Calculated properties

According to r²SCAN, rhombohedral AuInGa2 in R3m has a plasma frequency of 7.95 eV, a rms Fermi velocity of 12.7 ×10⁵ m/s, a resistivity times mean free path of 10.1 ×10⁻¹⁶ Ω m², a lowest plasma frequency of 7.76 eV, a highest plasma frequency of 8.33 eV and a resistivity times mean free path along best axis of 9.28 ×10⁻¹⁶ Ω m².
At the r²SCAN level, tetragonal Ca2RhN2 in I4/mmm shows a plasma frequency of 2.36 eV, a rms Fermi velocity of 2.50 ×10⁵ m/s, a resistivity times mean free path of 25.2 ×10⁻¹⁶ Ω m², a lowest plasma frequency of 1.65 eV, a highest plasma frequency of 2.64 eV and a resistivity times mean free path along best axis of 21.6 ×10⁻¹⁶ Ω m².
At the r2SCAN+rVV10 level, tetragonal Ca5In4Sb5 in P4nc shows a plasma frequency of 1.41 eV, a rms Fermi velocity of 1.85 ×10⁵ m/s, a resistivity times mean free path of 50.5 ×10⁻¹⁶ Ω m², a lowest plasma frequency of 1.32 eV, a highest plasma frequency of 1.58 eV and a resistivity times mean free path along best axis of 46.0 ×10⁻¹⁶ Ω m².
At the r²SCAN level, monoclinic TiTa2Nb2 in C2/m shows a plasma frequency of 5.75 eV, a rms Fermi velocity of 3.77 ×10⁵ m/s, a resistivity times mean free path of 6.22 ×10⁻¹⁶ Ω m², a lowest plasma frequency of 5.60 eV, a highest plasma frequency of 5.98 eV and a resistivity times mean free path along best axis of 5.98 ×10⁻¹⁶ Ω m².
According to r²SCAN, orthorhombic Co2NiGa8 in Cmmm has a plasma frequency of 3.93 eV, a rms Fermi velocity of 4.35 ×10⁵ m/s, a resistivity times mean free path of 16.1 ×10⁻¹⁶ Ω m², a lowest plasma frequency of 3.09 eV, a highest plasma frequency of 4.91 eV and a resistivity times mean free path along best axis of 11.9 ×10⁻¹⁶ Ω m².
At the r²SCAN level, tetragonal La4Ni3RuSi4 in P-4m2 shows a plasma frequency of 2.29 eV, a rms Fermi velocity of 2.63 ×10⁵ m/s, a resistivity times mean free path of 27.1 ×10⁻¹⁶ Ω m², a lowest plasma frequency of 1.76 eV, a highest plasma frequency of 2.51 eV and a resistivity times mean free path along best axis of 22.0 ×10⁻¹⁶ Ω m².
According to r²SCAN, orthorhombic LaRhGa in Pnma has a plasma frequency of 2.70 eV, a rms Fermi velocity of 3.40 ×10⁵ m/s, a resistivity times mean free path of 24.2 ×10⁻¹⁶ Ω m², a lowest plasma frequency of 2.49 eV, a highest plasma frequency of 3.03 eV and a resistivity times mean free path along best axis of 20.0 ×10⁻¹⁶ Ω m².
According to r²SCAN, PuZrAs2 in R-3m has a plasma frequency of 0.60 eV, a rms Fermi velocity of 1.44 ×10⁵ m/s, a resistivity times mean free path of 261 ×10⁻¹⁶ Ω m², a lowest plasma frequency of 0.25 eV, a highest plasma frequency of 0.72 eV and a resistivity times mean free path along best axis of 191 ×10⁻¹⁶ Ω m².
At the r²SCAN level, monoclinic CuP4 in P2_1/c shows a plasma frequency of 3.00 eV, a rms Fermi velocity of 4.35 ×10⁵ m/s, a resistivity times mean free path of 25.8 ×10⁻¹⁶ Ω m², a lowest plasma frequency of 2.76 eV, a highest plasma frequency of 3.26 eV and a resistivity times mean free path along best axis of 22.7 ×10⁻¹⁶ Ω m².
According to r²SCAN, cubic CaPdAgIn in F-43m has a plasma frequency of 6.73 eV, a rms Fermi velocity of 9.35 ×10⁵ m/s and a resistivity times mean free path of 10.4 ×10⁻¹⁶ Ω m².
According to r²SCAN, hexagonal ordered CaZnGe0.5Si0.5 in P-6m2 has a plasma frequency of 1.37 eV, a rms Fermi velocity of 3.49 ×10⁵ m/s, a resistivity times mean free path of 114 ×10⁻¹⁶ Ω m², a lowest plasma frequency of 1.08 eV, a highest plasma frequency of 1.50 eV and a resistivity times mean free path along best axis of 114 ×10⁻¹⁶ Ω m².
According to r²SCAN, tetragonal LaY2Pd9 in P4/mmm has a plasma frequency of 4.09 eV, a rms Fermi velocity of 6.66 ×10⁵ m/s, a resistivity times mean free path of 20.3 ×10⁻¹⁶ Ω m², a lowest plasma frequency of 3.55 eV, a highest plasma frequency of 4.33 eV and a resistivity times mean free path along best axis of 18.0 ×10⁻¹⁶ Ω m².
At the r²SCAN level, Ba2MgPt4In3 in P-4m2 shows a plasma frequency of 4.33 eV, a rms Fermi velocity of 6.13 ×10⁵ m/s, a resistivity times mean free path of 16.8 ×10⁻¹⁶ Ω m², a lowest plasma frequency of 3.48 eV, a highest plasma frequency of 4.69 eV and a resistivity times mean free path along best axis of 14.0 ×10⁻¹⁶ Ω m².
At the r²SCAN level, monoclinic MnPd6Ga2 in C2/m shows a plasma frequency of 4.23 eV, a rms Fermi velocity of 4.76 ×10⁵ m/s, a resistivity times mean free path of 14.6 ×10⁻¹⁶ Ω m², a lowest plasma frequency of 4.02 eV, a highest plasma frequency of 4.33 eV and a resistivity times mean free path along best axis of 13.1 ×10⁻¹⁶ Ω m².
According to r2SCAN+rVV10, orthorhombic NaTeBr4 in Cccm has a plasma frequency of 4.30 eV, a rms Fermi velocity of 12.7 ×10⁵ m/s, a resistivity times mean free path of 33.9 ×10⁻¹⁶ Ω m², a lowest plasma frequency of 0.17 eV, a highest plasma frequency of 5.38 eV and a resistivity times mean free path along best axis of 21.6 ×10⁻¹⁶ Ω m².
According to r²SCAN, orthorhombic TbGa in Cmcm has a plasma frequency of 3.14 eV, a rms Fermi velocity of 4.00 ×10⁵ m/s, a resistivity times mean free path of 21.1 ×10⁻¹⁶ Ω m², a lowest plasma frequency of 2.54 eV, a highest plasma frequency of 3.74 eV and a resistivity times mean free path along best axis of 14.9 ×10⁻¹⁶ Ω m².
At the r²SCAN level, GdPt2 in Fd-3m shows a plasma frequency of 3.67 eV, a rms Fermi velocity of 4.42 ×10⁵ m/s, a resistivity times mean free path of 17.6 ×10⁻¹⁶ Ω m² and a spin polarisation of current of 9 %.
According to r²SCAN, monoclinic Co5Ir3 in C2/c has a plasma frequency of 3.38 eV, a rms Fermi velocity of 2.46 ×10⁵ m/s, a resistivity times mean free path of 11.5 ×10⁻¹⁶ Ω m², a lowest plasma frequency of 2.97 eV, a highest plasma frequency of 3.95 eV and a resistivity times mean free path along best axis of 8.40 ×10⁻¹⁶ Ω m².
At the r2SCAN+rVV10 level, Sr2CoIr in R3m shows a plasma frequency of 2.91 eV, a rms Fermi velocity of 4.10 ×10⁵ m/s, a resistivity times mean free path of 24.9 ×10⁻¹⁶ Ω m², a lowest plasma frequency of 0.57 eV, a highest plasma frequency of 3.54 eV and a resistivity times mean free path along best axis of 16.8 ×10⁻¹⁶ Ω m².
At the r²SCAN level, MgPdAu4 in C2/m shows a plasma frequency of 6.55 eV, a rms Fermi velocity of 9.88 ×10⁵ m/s, a resistivity times mean free path of 11.6 ×10⁻¹⁶ Ω m², a lowest plasma frequency of 6.45 eV, a highest plasma frequency of 6.70 eV and a resistivity times mean free path along best axis of 10.9 ×10⁻¹⁶ Ω m².
At the r²SCAN level, monoclinic Yb2Cd(BO3)2 in C2/m shows a plasma frequency of 1.03 eV, a rms Fermi velocity of 1.17 ×10⁵ m/s, a resistivity times mean free path of 132 ×10⁻¹⁶ Ω m², a lowest plasma frequency of 0.90 eV, a highest plasma frequency of 1.18 eV and a resistivity times mean free path along best axis of 115 ×10⁻¹⁶ Ω m².
At the r²SCAN level, tetragonal Ti12RhGa3 in P4/mmm shows a plasma frequency of 1.73 eV, a rms Fermi velocity of 1.46 ×10⁵ m/s, a resistivity times mean free path of 26.3 ×10⁻¹⁶ Ω m², a lowest plasma frequency of 1.40 eV, a highest plasma frequency of 1.87 eV and a resistivity times mean free path along best axis of 21.9 ×10⁻¹⁶ Ω m².
At the r²SCAN level, Zr2SiSb3 in P-4m2 shows a plasma frequency of 3.42 eV, a rms Fermi velocity of 6.28 ×10⁵ m/s, a resistivity times mean free path of 27.4 ×10⁻¹⁶ Ω m², a lowest plasma frequency of 1.78 eV, a highest plasma frequency of 4.00 eV and a resistivity times mean free path along best axis of 20.3 ×10⁻¹⁶ Ω m².
At the r²SCAN level, rhombohedral ScCo3Si7 in R-3c shows a plasma frequency of 1.96 eV, a rms Fermi velocity of 3.35 ×10⁵ m/s, a resistivity times mean free path of 50.5 ×10⁻¹⁶ Ω m², a lowest plasma frequency of 1.45 eV, a highest plasma frequency of 2.18 eV and a resistivity times mean free path along best axis of 41.3 ×10⁻¹⁶ Ω m².
According to r²SCAN, Ag8AuIn2 in C2/m has a plasma frequency of 7.10 eV, a rms Fermi velocity of 11.5 ×10⁵ m/s, a resistivity times mean free path of 11.7 ×10⁻¹⁶ Ω m², a lowest plasma frequency of 6.91 eV, a highest plasma frequency of 7.41 eV and a resistivity times mean free path along best axis of 11.0 ×10⁻¹⁶ Ω m².
According to r²SCAN, rhombohedral Li2Si in R-3m has a plasma frequency of 4.15 eV, a rms Fermi velocity of 8.06 ×10⁵ m/s, a resistivity times mean free path of 23.1 ×10⁻¹⁶ Ω m², a lowest plasma frequency of 2.43 eV, a highest plasma frequency of 4.78 eV and a resistivity times mean free path along best axis of 17.5 ×10⁻¹⁶ Ω m².
According to r²SCAN, ZrRu2Zn in P4/mmm has a plasma frequency of 5.20 eV, a rms Fermi velocity of 4.29 ×10⁵ m/s, a resistivity times mean free path of 8.72 ×10⁻¹⁶ Ω m², a lowest plasma frequency of 5.10 eV, a highest plasma frequency of 5.41 eV and a resistivity times mean free path along best axis of 8.54 ×10⁻¹⁶ Ω m².
At the r²SCAN level, tetragonal Ta5Mo4Cr in P4/mmm shows a plasma frequency of 6.72 eV, a rms Fermi velocity of 6.44 ×10⁵ m/s, a resistivity times mean free path of 7.64 ×10⁻¹⁶ Ω m², a lowest plasma frequency of 5.77 eV, a highest plasma frequency of 7.14 eV and a resistivity times mean free path along best axis of 6.71 ×10⁻¹⁶ Ω m².
According to r²SCAN, monoclinic Sr3PdCu3 in C2/m has a plasma frequency of 3.08 eV, a rms Fermi velocity of 4.77 ×10⁵ m/s, a resistivity times mean free path of 26.3 ×10⁻¹⁶ Ω m², a lowest plasma frequency of 2.64 eV, a highest plasma frequency of 3.52 eV and a resistivity times mean free path along best axis of 20.4 ×10⁻¹⁶ Ω m².
At the r2SCAN+rVV10 level, TaNb2Se6 in C2/m shows a plasma frequency of 2.48 eV, a rms Fermi velocity of 3.52 ×10⁵ m/s, a resistivity times mean free path of 30.9 ×10⁻¹⁶ Ω m², a lowest plasma frequency of 1.34 eV, a highest plasma frequency of 3.63 eV and a resistivity times mean free path along best axis of 16.2 ×10⁻¹⁶ Ω m².
According to r²SCAN, hexagonal Pt6In5B2 in P-62m has a plasma frequency of 4.28 eV, a rms Fermi velocity of 7.43 ×10⁵ m/s, a resistivity times mean free path of 21.6 ×10⁻¹⁶ Ω m², a lowest plasma frequency of 4.06 eV, a highest plasma frequency of 4.39 eV and a resistivity times mean free path along best axis of 20.5 ×10⁻¹⁶ Ω m².
At the r2SCAN+U level, monoclinic RbCoOs2O8 in C2/m shows a plasma frequency of 0.86 eV, a rms Fermi velocity of 1.12 ×10⁵ m/s, a resistivity times mean free path of 82.0 ×10⁻¹⁶ Ω m², a lowest plasma frequency of 0.04 eV, a highest plasma frequency of 1.08 eV and a resistivity times mean free path along best axis of 53.0 ×10⁻¹⁶ Ω m².